First-principles data

## BaSnO$_3$ (R$\bar{3}$)
r²SCAN results
elastic constant (C15): 14.2 GPa